Simulation summary

crystal	symmetry	case	theory	remark	result
wurtzite ZnO	P6<sub>3</sub>mc	Si<sub>Zn</sub>-v<sub>Zn</sub> associate, charge +2, spin 1, about Cs symmetry, nucleus: Zn with 4 O at 1.94 to 2.00 Å, 2.0 Å from the atom with the most spin, mean of 2 alike, the lower in isotropic coupling's size of 2 such	hybrid DFT (HSE06)	-	⁶⁷Zn electric quadrupole coupling e²qQ/h 16.0 MHz; asymmetry parameter η 0.32; local spin population from Voronoi analysis 0.006 electrons; spin-up minus spin-down s occupation in the atom's PAW sphere -0.005 electrons; spin-up minus spin-down p occupation in the atom's PAW sphere -0.006 electrons; integrated d spin density inside the atomic PAW sphere 0.017 electrons
InGaZnO4	P2/m	Sn on In's site next to a vacancy of Ga, Ga and Zn ordered in rows, charge -1, spin 1/2, on the In site with 6 O at a mean 2.19 Å, about C1 symmetry, nucleus: Zn with 4 O at 1.94 to 2.00 Å, 1.97 Å from the atom with the most spin	DD-PBE0 on HSE06 geometries	the sign means little, as η is near 1	⁶⁷Zn electric quadrupole coupling e²qQ/h 10.9 MHz